Simulation summary

non-crystalline In–Ga–Zn oxide with [In]:[Ga]:[Zn] = 10:1:1, O atom (bonded to 3 In and 1 Ga; 2.97 Å from the defect) at interstitial H (charge -1; as a hydroxyl; nearest metals In at 2.6 Å, In at 2.7 Å, In at 2.7 Å, In at 2.8 Å and In at 2.9 Å) / HSE06 on r²SCAN geometries (remark: such values missed their lab check; a learned potential made the glass; it may ionize in a larger cell; metals trap two of the electrons, and in HSE06 such forms are almost never as stable as charge +1) / ¹⁷O quadrupole coupling C_Q (eQV_zz/h) -2.49 MHz
amorphous InGaZnO4, O atom (bonded to 1 In and 3 Zn; 3.06 Å from the defect) at an O vacancy (charge 0; the missing O was bonded to 3 In; nearest metals In at 1.7 Å, In at 1.8 Å, In at 2.1 Å, Zn at 3.1 Å and In at 3.2 Å) / r2SCAN meta-GGA (remark: such values missed their lab check; a learned potential made the glass) / ¹⁷O quadrupole coupling C_Q (eQV_zz/h) -1.33 MHz / quadrupolar asymmetry parameter η_Q 0.83
indium gallium oxide (amorphous, 1 In per 1 Ga), O atom (bonded to 2 In and 1 Ga at 1.95 to 2.14 Å), defect-free quenched configuration #1 / LAK on r²SCAN geometries (remark: such values missed their lab check; a learned potential made the glass) / ¹⁷O quadrupole coupling C_Q (eQV_zz/h) 3.75 MHz
non-crystalline In–Ga–Zn oxide with [In]:[Ga]:[Zn] = 1:3:2, O atom (bonded to 2 Ga and 1 Zn at 1.82 to 1.96 Å), defect-free quenched configuration #7 / HSE06 on r²SCAN geometries (remark: such values missed their lab check; a learned potential made the glass) / ¹⁷O quadrupole coupling C_Q (eQV_zz/h) 5.94 MHz
non-crystalline In–Ga–Zn oxide with [In]:[Ga]:[Zn] = 3:1:1, O atom (bonded to 4 In; 3.32 Å from the defect) at an O vacancy holding one H (charge -1; as H on metal; the missing O was bonded to 2 In and 1 Ga; nearest metals Ga at 1.9 Å, In at 2.2 Å, In at 2.5 Å, In at 3.5 Å and In at 3.7 Å) / HSE06 on r²SCAN geometries (remark: such values missed their lab check; a learned potential made the glass; it may ionize in a larger cell; metals trap two of the electrons, and in HSE06 such forms are almost never as stable as charge +1) / ¹⁷O quadrupole coupling C_Q (eQV_zz/h) 2.85 MHz
amorphous Ga2O3, O atom (bonded to 3 Ga; 3.01 Å from the defect) at interstitial H (charge +1; as a hydroxyl; nearest metals Ga at 2.4 Å, Ga at 2.5 Å, Ga at 2.5 Å, Ga at 2.7 Å and Ga at 2.8 Å) / LAK on r²SCAN geometries (remark: such values missed their lab check; a learned potential made the glass) / ¹⁷O quadrupole coupling C_Q (eQV_zz/h) 4.20 MHz
indium gallium oxide (amorphous, 1 In per 5 Ga), O atom (bonded to 3 Ga; 3.95 Å from the defect) at interstitial H (charge -1; as a hydroxyl; nearest metals Ga at 2.4 Å, Ga at 2.4 Å, In at 2.5 Å, In at 2.6 Å and Ga at 3.0 Å) / LAK on r²SCAN geometries (remark: such values missed their lab check; a learned potential made the glass; metals trap two of the electrons, and in HSE06 such forms are almost never as stable as charge +1) / ¹⁷O quadrupole coupling C_Q (eQV_zz/h) 5.84 MHz
amorphous In-Ga-Zn oxide (In:Ga:Zn = 2:2:1), O atom (bonded to 3 Ga at 1.86 to 1.96 Å), defect-free, quenched sample 5 / HSE06 on r²SCAN geometries (remark: such values missed their lab check; a learned potential made the glass) / ¹⁷O quadrupole coupling C_Q (eQV_zz/h) -2.92 MHz
non-crystalline In–Ga–Zn oxide with [In]:[Ga]:[Zn] = 3:2:1, O atom (bonded to 3 In and 1 Ga; 2.96 Å from the defect) at an O vacancy (charge +2; the missing O was bonded to 3 In and 1 Ga; nearest metals In at 2.1 Å, In at 2.5 Å, In at 2.5 Å, Ga at 2.8 Å and Ga at 3.7 Å) / HSE06 on r²SCAN geometries (remark: such values missed their lab check; a learned potential made the glass) / ¹⁷O quadrupole coupling C_Q (eQV_zz/h) 2.75 MHz
non-crystalline In–Ga–Zn oxide with [In]:[Ga]:[Zn] = 4:2:3, O atom (bonded to 2 In, 1 Ga and 1 Zn; 3.73 Å from the defect) at an O vacancy holding two H (charge 0; as two H on metals; the missing O was bonded to 3 In; nearest metals In at 2.0 Å, In at 2.2 Å, In at 2.3 Å, Ga at 3.0 Å and Zn at 3.1 Å) / LAK on r²SCAN geometries (remark: such values missed their lab check; a learned potential made the glass) / ¹⁷O quadrupole coupling C_Q (eQV_zz/h) -2.68 MHz
amorphous In-Ga-Zn oxide (In:Ga:Zn = 1:2:1), O atom (bonded to 1 Ga and 3 Zn; 3.99 Å from the defect) at an O vacancy (charge 0; the missing O was bonded to 1 In and 2 Ga; nearest metals Ga at 1.4 Å, In at 1.7 Å, Ga at 2.9 Å, Zn at 3.3 Å and Ga at 3.4 Å) / LAK on r²SCAN geometries (remark: such values missed their lab check; a learned potential made the glass) / ¹⁷O quadrupole coupling C_Q (eQV_zz/h) -3.61 MHz
amorphous Ga-Zn oxide (Ga:Zn = 1:5), O atom (bonded to 5 Zn; 3.94 Å from the defect) at interstitial H (charge -1; as a hydroxyl; nearest metals Ga at 2.4 Å, Zn at 2.5 Å, Zn at 2.5 Å, Zn at 2.6 Å and Zn at 3.0 Å) / LAK on r²SCAN geometries (remark: such values missed their lab check; a learned potential made the glass; it may ionize in a larger cell; metals trap two of the electrons, and in HSE06 such forms are almost never as stable as charge +1; includes a lasting rearrangement of the glass) / ¹⁷O quadrupole coupling C_Q (eQV_zz/h) 1.56 MHz
non-crystalline In–Ga–Zn oxide with [In]:[Ga]:[Zn] = 4:1:1, O atom (bonded to 1 In, 1 Ga and 1 Zn; 3.52 Å from the defect) at interstitial H (charge -1; as a hydroxyl; nearest metals Ga at 2.5 Å, Zn at 2.7 Å, In at 2.7 Å, Zn at 3.1 Å and In at 3.2 Å) / r2SCAN meta-GGA (remark: such values missed their lab check; a learned potential made the glass; it may ionize in a larger cell; metals trap two of the electrons, and in HSE06 such forms are almost never as stable as charge +1) / ¹⁷O quadrupole coupling C_Q (eQV_zz/h) 3.92 MHz / quadrupolar asymmetry parameter η_Q 0.57
amorphous In2O3, O atom (bonded to 4 In; 3.56 Å from the defect) at interstitial H (charge -1; as H on metal; nearest metals In at 1.9 Å, In at 1.9 Å, In at 2.7 Å, In at 2.7 Å and In at 3.4 Å) / HSE06 on r²SCAN geometries (remark: such values missed their lab check; a learned potential made the glass; usually not the lowest form at this charge; includes a lasting rearrangement of the glass) / ¹⁷O quadrupole coupling C_Q (eQV_zz/h) 2.80 MHz
gallium zinc oxide (amorphous, 5 Ga per 1 Zn), O atom (bonded to 3 Ga at 1.84 to 1.89 Å), defect-free quenched configuration #1 / r2SCAN meta-GGA (remark: such values missed their lab check; a learned potential made the glass) / ¹⁷O quadrupole coupling C_Q (eQV_zz/h) 5.06 MHz / quadrupolar asymmetry parameter η_Q 0.68
indium zinc oxide (amorphous, 1 In per 3 Zn), O atom (bonded to 2 In and 2 Zn; 3.05 Å from the defect) (the lower in coupling of 2 such) at an O vacancy holding one H (charge +1; as H on metal; the missing O was bonded to 1 In and 3 Zn; nearest metals Zn at 2.0 Å, Zn at 2.0 Å, In at 2.4 Å, Zn at 2.4 Å and Zn at 3.2 Å) / HSE06 on r²SCAN geometries (remark: such values missed their lab check; a learned potential made the glass) / ¹⁷O quadrupole coupling C_Q (eQV_zz/h) -0.82 MHz
indium zinc oxide (amorphous, 1 In per 1 Zn), O atom (bonded to 3 In and 1 Zn; 3.94 Å from the defect) at interstitial H (charge -1; as a hydroxyl; nearest metals Zn at 2.4 Å, Zn at 2.5 Å, In at 2.5 Å, In at 2.6 Å and In at 2.7 Å) / LAK on r²SCAN geometries (remark: such values missed their lab check; a learned potential made the glass; it may ionize in a larger cell; metals trap two of the electrons, and in HSE06 such forms are almost never as stable as charge +1; includes a lasting rearrangement of the glass) / ¹⁷O quadrupole coupling C_Q (eQV_zz/h) 2.71 MHz
amorphous In-Ga-Zn oxide (In:Ga:Zn = 2:1:1), O atom (of a hydroxyl; neighbours Zn at 2.05 Å (which has 4 O), In at 2.23 Å (6 O), In at 2.25 Å (6 O); H at 0.979 Å; 0.98 Å from the defect) at interstitial H (charge -1; as a hydroxyl; nearest metals In at 2.6 Å, Zn at 2.6 Å, In at 2.6 Å, In at 2.6 Å and Zn at 2.7 Å) / r2SCAN meta-GGA (remark: such values missed their lab check; a learned potential made the glass; it may ionize in a larger cell; metals trap two of the electrons, and in HSE06 such forms are almost never as stable as charge +1) / ¹⁷O quadrupole coupling C_Q (eQV_zz/h) -5.75 MHz / quadrupolar asymmetry parameter η_Q 0.33
non-crystalline In–Ga–Zn oxide with [In]:[Ga]:[Zn] = 2:1:3, O atom (bonded to 2 In and 1 Zn at 1.96 to 2.06 Å), defect-free quenched configuration #2 / HSE06 on r²SCAN geometries (remark: such values missed their lab check; a learned potential made the glass) / ¹⁷O quadrupole coupling C_Q (eQV_zz/h) -3.84 MHz
non-crystalline In–Ga–Zn oxide with [In]:[Ga]:[Zn] = 3:1:2, O atom (bonded to 3 In and 1 Zn; 3.80 Å from the defect) at interstitial H (charge -1; as H on metal; nearest metals Zn at 1.8 Å, In at 1.9 Å, In at 2.8 Å, Zn at 3.1 Å and Ga at 3.3 Å) / LAK on r²SCAN geometries (remark: such values missed their lab check; a learned potential made the glass; usually not the lowest form at this charge; the sign means little, as η is near 1) / ¹⁷O quadrupole coupling C_Q (eQV_zz/h) 1.05 MHz
indium zinc oxide (amorphous, 5 In per 1 Zn), O atom (bonded to 3 In and 1 Zn; to 3 In without the defect; 2.46 Å from the defect) at interstitial H (charge -1; as H on metal; nearest metals In at 2.0 Å, In at 2.0 Å, In at 2.7 Å, In at 3.1 Å and In at 3.2 Å) / r2SCAN meta-GGA (remark: such values missed their lab check; a learned potential made the glass; usually not the lowest form at this charge; includes a lasting rearrangement of the glass) / ¹⁷O quadrupole coupling C_Q (eQV_zz/h) -2.50 MHz / quadrupolar asymmetry parameter η_Q 0.80
gallium zinc oxide (amorphous, 2 Ga per 1 Zn), O atom (bonded to 2 Ga and 1 Zn; 2.76 Å from the defect) (the lower in coupling of 2 such) at an O vacancy (charge 0; the missing O was bonded to 2 Ga and 2 Zn; nearest metals Ga at 1.4 Å, Ga at 1.6 Å, Zn at 2.1 Å, Zn at 2.6 Å and Ga at 3.4 Å) / r2SCAN meta-GGA (remark: such values missed their lab check; a learned potential made the glass) / ¹⁷O quadrupole coupling C_Q (eQV_zz/h) 5.90 MHz / quadrupolar asymmetry parameter η_Q 0.39
indium gallium oxide (amorphous, 1 In per 2 Ga), O atom (bonded to 2 In and 1 Ga; 2.68 Å from the defect) at interstitial H (charge -1; as H on metal; nearest metals Ga at 1.5 Å, In at 3.0 Å, In at 3.0 Å, Ga at 3.1 Å and Ga at 3.2 Å) / HSE06 on r²SCAN geometries (remark: such values missed their lab check; a learned potential made the glass; usually not the lowest form at this charge) / ¹⁷O quadrupole coupling C_Q (eQV_zz/h) 5.75 MHz
indium gallium oxide (amorphous, 2 In per 1 Ga), O atom (bonded to 1 In and 2 Ga; 2.87 Å from the defect) at an O vacancy (charge 0; the missing O was bonded to 1 In and 2 Ga; nearest metals In at 1.7 Å, Ga at 1.8 Å, Ga at 2.5 Å, Ga at 3.3 Å and In at 3.4 Å) / LAK on r²SCAN geometries (remark: such values missed their lab check; a learned potential made the glass; includes a lasting rearrangement of the glass) / ¹⁷O quadrupole coupling C_Q (eQV_zz/h) 4.49 MHz